Calculated properties

F on O's site in amorphous In-Ga-Zn oxide (In:Ga:Zn = 2:1:3), at an O site originally bonded to In at 2.05 Å, Zn at 2.16 Å, In at 2.28 Å, In at 2.29 Å, Fermi level at the conduction band minimum, against ½F2 and ½O2 / HSE06 hybrid DFT (remark: a learned potential made the glass; not checked against measurements; one site in one model) / formation energy of the defect in the +1 charge state: -1.39 eV
CHCHCHCHCCH adsorbate on the aluminum-terminated (001) face of θ-CuAl2 / rev-vdW-DF2 (remark: this method missed its lab check) / formation energy ΔEf with respect to gaseous CH4 and H2: 6.14 eV
near-interface oxygen vacancy in a-ZrO2/a-Al2O3, 3.1 Å into the amorphous Al2O3 from interface 2, at a site bonded to 3 Al, Fermi level at the VBM of amorphous ZrO2, against O2 molecules / HSE06 hybrid DFT (remark: one site in one model; the defect moves or rebonds away from this site; not converged with the cell's size; a lower structure may be missing; not checked against measurements) / formation energy, charge state +2: -2.40 eV
NH2NH on NH-precovered Ru(0001) (9.8 NH/nm²), 1.02 nm² cell / optB88-vdW//rev-vdW-DF2 (remark: the same calculation in rev-vdW-DF2 missed its lab check on clean surfaces; the layer rearranges into a higher form than its reference, and a lower one may exist) / formation energy ΔEf with respect to gaseous NH3 and H2: 1.76 eV / E_ads − E_ads(clean surface), positive if weaker: 1.68 eV